DFT results

Q: What does r²SCAN give for tetragonal ScAu$_{4}$ (#87)?
A: The magnetic moment is 0.0 μB per atom.

Task: estimate the r²SCAN+rVV10 result for trigonal BaGaSiH (#156).
Answer: magnetic moment 0.0 μB per atom

Q: What does r²SCAN+rVV10 give for tetragonal Ce$_{2}$AsSe (#123) (remark: the magnetic order is undecided)?
A: The magnetic moment is 0.0 μB per atom.

Task: estimate the r²SCAN+rVV10 result for La2AsSe (P4/mmm).
Answer: magnetic moment 0.0 μB per atom

Q: What does r²SCAN give for YMg2Ga2 (P4/mmm)?
A: The magnetic moment is 0.0 μB per atom.

Q: What does r²SCAN give for Zn3Ta2O8 (C2/c)?
A: The magnetic moment is 0.0 μB per atom.

Q: What does r²SCAN+rVV10 give for ThCr2Si2-type SrCo2Si2 (I4/mmm)?
A: The magnetic moment is 0.0 μB per atom.

Q: What does r²SCAN give for cubic FeSi$_{31}$ (#217)?
A: The magnetic moment is 0.0 μB per atom.

Q: What does r²SCAN+rVV10 give for tetragonal Mo2B (I4/mcm)?
A: The magnetic moment is 0.0 μB per atom.

Q: What does r²SCAN give for orthorhombic Y$_{2}$MgIr$_{2}$ (#71)?
A: The magnetic moment is 0.0 μB per atom.

Task: estimate the r²SCAN+rVV10 result for SrGaGeH (P3m1).
Answer: magnetic moment 0.0 μB per atom

Q: What does r²SCAN+rVV10 give for trigonal BaGaGeH (#156)?
A: The magnetic moment is 0.0 μB per atom.